Formula, Symmetry, Functional, Remark, Result
monoclinic NiPdPt2Co4O8, #12, MACE-MPA-0 (machine-learned potential), -, arithmetic mean of the Voigt and Reuss shear moduli 65.39 GPa; Hill Young's modulus EH 174.3 GPa; highest zone-center phonon frequency of the computed cell 602.7 cm^-1; enthalpy of mixing ΔH_mix from the P2/m end members PdPtCo2O4 and NiPtCo2O4 -11.95 meV atom⁻¹
cubic In3GaN4, #215, PBE, doubtful, arithmetic mean of the Voigt and Reuss shear moduli 59.26 GPa; Hill Young's modulus EH 154.5 GPa; νH 0.304; HV (empirical estimate) 8.949 GPa; longitudinal sound speed in the polycrystalline material 5.671 km/s; isotropic aggregate VS 3.011 km/s
monoclinic Mg2Zn3CdO6, #8, SevenNet-l3i5 (machine-learned potential), -, arithmetic mean of the Voigt and Reuss shear moduli 36.73 GPa; Hill Young's modulus EH 99.72 GPa; highest zone-center phonon frequency of the computed cell 549.8 cm^-1; enthalpy of mixing ΔH_mix from the Cm end members MgZn2O3 and MgCd2O3 7.780 meV atom⁻¹
Hf2CoNiPt2Si4, Cm, PET-OMat-S (machine-learned potential), -, arithmetic mean of the Voigt and Reuss shear moduli 69.55 GPa; Hill Young's modulus EH 185.0 GPa; highest zone-center phonon frequency of the computed cell 535.9 cm^-1; enthalpy of mixing ΔH_mix from the Cm end members Hf2CoNi3Si4 and Hf2CoPt3Si4 -13.24 meV atom⁻¹
Ag10P2S8ICl3, Cm, PET-MAD-S 1.6 (machine-learned potential), -, arithmetic mean of the Voigt and Reuss shear moduli 9.82 GPa; Hill Young's modulus EH 27.54 GPa; highest zone-center phonon frequency of the computed cell 507.7 cm^-1; enthalpy of mixing ΔH_mix from the Amm2 end members Ag5PS4I2 and Ag5PS4Cl2 -1.451 meV atom⁻¹; νH 0.402; longitudinal sound speed in the polycrystalline material 3.429 km/s
tetragonal AlInP2, #115, PET-OMat-S (machine-learned potential), -, arithmetic mean of the Voigt and Reuss shear moduli 37.74 GPa; Hill Young's modulus EH 96.21 GPa; enthalpy of mixing ΔH_mix from the F-43m end members AlP and InP 10.60 meV atom⁻¹; νH 0.275; longitudinal sound speed in the polycrystalline material 5.800 km/s; isotropic aggregate VS 3.233 km/s
monoclinic In2V2O3S3, #5, CHGNet 0.3.0 (machine-learned potential), -, arithmetic mean of the Voigt and Reuss shear moduli 16.88 GPa; Hill Young's modulus EH 46.18 GPa; νH 0.368
monoclinic In2Ga2Se3Te, #6, PET-MAD-S 1.6+D3(BJ) (machine-learned potential), -, arithmetic mean of the Voigt and Reuss shear moduli 15.92 GPa; Hill Young's modulus EH 39.80 GPa; νH 0.250
Ti3NiO6, R3, PET-OMat-S (machine-learned potential), -, arithmetic mean of the Voigt and Reuss shear moduli 69.75 GPa; Hill Young's modulus EH 187.3 GPa; C11 303.9 GPa; C12 154.2 GPa; C13 148.5 GPa; C33 275.3 GPa
orthorhombic La4S3Se3, #26, PET-OMAD-S+D3(BJ) (machine-learned potential), -, arithmetic mean of the Voigt and Reuss shear moduli 18.30 GPa; Hill Young's modulus EH 49.40 GPa; νH 0.350
NaAgSc2Te3Se, P4/mmm, PET-MAD-S 1.6 (machine-learned potential), -, arithmetic mean of the Voigt and Reuss shear moduli 28.41 GPa; Hill Young's modulus EH 73.96 GPa; C11 108.1 GPa; C12 34.17 GPa; C13 34.27 GPa; C33 141.5 GPa
triclinic Pb2Al3GaO8, #1, SevenNet-l3i5 (machine-learned potential), -, arithmetic mean of the Voigt and Reuss shear moduli 34.05 GPa; Hill Young's modulus EH 86.43 GPa; highest zone-center phonon frequency of the computed cell 853.2 cm^-1; enthalpy of mixing ΔH_mix from the Ama2 end members PbGa2O4 and PbAl2O4 3.687 meV atom⁻¹; νH 0.269; longitudinal sound speed in the polycrystalline material 4.434 km/s
rhombohedral CdZn3O4, #160, MACE-MPA-0 (machine-learned potential), -, arithmetic mean of the Voigt and Reuss shear moduli 32.21 GPa; Hill Young's modulus EH 88.24 GPa; C11 165.9 GPa; C12 83.52 GPa; C13 79.63 GPa; C33 200.9 GPa
monoclinic Ti2WSi3Ge3, #5, PET-OMAD-S (machine-learned potential), -, arithmetic mean of the Voigt and Reuss shear moduli 108.4 GPa; Hill Young's modulus EH 262.5 GPa; highest zone-center phonon frequency of the computed cell 352.3 cm^-1; enthalpy of mixing ΔH_mix from the C222 end members Ti2WGe6 and Ti2WSi6 21.36 meV atom⁻¹; νH 0.211; longitudinal sound speed in the polycrystalline material 6.295 km/s
monoclinic WMo3, #12, EAM (force field), -, arithmetic mean of the Voigt and Reuss shear moduli 131.8 GPa; Hill Young's modulus EH 344.2 GPa; νH 0.305; longitudinal sound speed in the polycrystalline material 6.152 km/s; isotropic aggregate VS 3.257 km/s; elastic Debye temperature θD 432.4 K
rhombohedral In5P4As, #160, MACE-MPA-0 (machine-learned potential), -, arithmetic mean of the Voigt and Reuss shear moduli 26.67 GPa; Hill Young's modulus EH 70.44 GPa; C11 107.9 GPa; C12 47.70 GPa; C13 40.63 GPa; C33 114.8 GPa
Ni3Al5, P4/mmm, EAM (force field), doubtful: it relaxed to a cell whose proportions differ from the given one's by over 8%, arithmetic mean of the Voigt and Reuss shear moduli 36.98 GPa; Hill Young's modulus EH 97.71 GPa; C11 124.8 GPa; C12 74.14 GPa; C13 75.37 GPa; C33 119.7 GPa
rhombohedral Sn4S6TeSe, #160, PBE, -, arithmetic mean of the Voigt and Reuss shear moduli 21.58 GPa; Hill Young's modulus EH 53.59 GPa; highest zone-center phonon frequency of the computed cell 286.3 cm^-1; νH 0.242; longitudinal sound speed in the polycrystalline material 3.736 km/s; isotropic aggregate VS 2.180 km/s
orthorhombic MoW5CoIr, #25, PET-OMat-S (machine-learned potential), -, arithmetic mean of the Voigt and Reuss shear moduli 110.1 GPa; Hill Young's modulus EH 291.6 GPa; highest zone-center phonon frequency of the computed cell 278.2 cm^-1; enthalpy of mixing ΔH_mix from the Pm-3 end members Mo6CoIr and W6CoIr -2.321 meV atom⁻¹
monoclinic W3Ge2Si4, #12, PET-OMat-S (machine-learned potential), -, arithmetic mean of the Voigt and Reuss shear moduli 143.0 GPa; Hill Young's modulus EH 344.6 GPa
trigonal Nb6CN2, #162, PET-OMat-S (machine-learned potential), -, arithmetic mean of the Voigt and Reuss shear moduli 96.60 GPa; Hill Young's modulus EH 254.5 GPa; C11 341.8 GPa; C12 166.9 GPa; C13 178.2 GPa; C33 359.6 GPa
zinc-blende GeC, -, r²SCAN, -, arithmetic mean of the Voigt and Reuss shear moduli 159.1 GPa; Hill Young's modulus EH 375.4 GPa; C11 344.4 GPa; C12 120.8 GPa; C44 201.6 GPa; νH 0.180
Mg2TiSn3O10, Cm, SevenNet-l3i5 (machine-learned potential), -, arithmetic mean of the Voigt and Reuss shear moduli 57.48 GPa; Hill Young's modulus EH 151.1 GPa; highest zone-center phonon frequency of the computed cell 717.6 cm^-1; enthalpy of mixing ΔH_mix from the Cmcm end members MgTi2O5 and MgSn2O5 21.18 meV atom⁻¹; νH 0.314; longitudinal sound speed in the polycrystalline material 6.603 km/s
tetragonal Ti2NbN3, #139, PET-OMat-S (machine-learned potential), -, arithmetic mean of the Voigt and Reuss shear moduli 134.2 GPa; Hill Young's modulus EH 345.8 GPa; C11 446.0 GPa; C12 227.9 GPa; C13 139.8 GPa; C33 549.9 GPa
orthorhombic Na2LiN3O6, #44, PBEsol, -, arithmetic mean of the Voigt and Reuss shear moduli 8.17 GPa; Hill Young's modulus EH 22.47 GPa; highest zone-center phonon frequency of the computed cell 1346 cm^-1; enthalpy of mixing ΔH_mix from the Imm2 end members NaNO2 and LiNO2 11.37 meV atom⁻¹; νH 0.375; longitudinal sound speed in the polycrystalline material 4.347 km/s
ZrSnS4, P2/m, PBE+D3(BJ), doubtful, arithmetic mean of the Voigt and Reuss shear moduli 20.54 GPa; Hill Young's modulus EH 51.63 GPa; νH 0.257
hexagonal MoRuN2, #194, PET-OMat-S (machine-learned potential), -, arithmetic mean of the Voigt and Reuss shear moduli 114.2 GPa; Hill Young's modulus EH 302.3 GPa; C11 469.2 GPa; C12 216.2 GPa; C13 157.6 GPa; C33 562.1 GPa
monoclinic Sb4SSeTe4, #8, PET-MAD-S 1.6+D3(BJ) (machine-learned potential), -, arithmetic mean of the Voigt and Reuss shear moduli 18.80 GPa; Hill Young's modulus EH 47.45 GPa; νH 0.262
monoclinic Fe5PtNi4, #10, MACE-MPA-0 (machine-learned potential), -, arithmetic mean of the Voigt and Reuss shear moduli 82.11 GPa; Hill Young's modulus EH 214.4 GPa
rhombohedral InGaAl2O6, #146, MACE-MPA-0 (machine-learned potential), -, arithmetic mean of the Voigt and Reuss shear moduli 94.74 GPa; Hill Young's modulus EH 244.7 GPa; highest zone-center phonon frequency of the computed cell 665.8 cm^-1; enthalpy of mixing ΔH_mix from the R32 end members InAlO3 and GaAlO3 4.377 meV atom⁻¹; νH 0.291; longitudinal sound speed in the polycrystalline material 7.628 km/s
orthorhombic TaWMo2P4, #25, PET-OMAD-S (machine-learned potential), -, arithmetic mean of the Voigt and Reuss shear moduli 115.1 GPa; Hill Young's modulus EH 293.8 GPa; νH 0.277
orthorhombic Ti2SnGeO8, #71, rigid-ion Morse (force field), -, arithmetic mean of the Voigt and Reuss shear moduli 130.8 GPa; Hill Young's modulus EH 330.4 GPa; highest zone-center phonon frequency of the computed cell 925.9 cm^-1; νH 0.263; longitudinal sound speed in the polycrystalline material 8.655 km/s; isotropic aggregate VS 4.908 km/s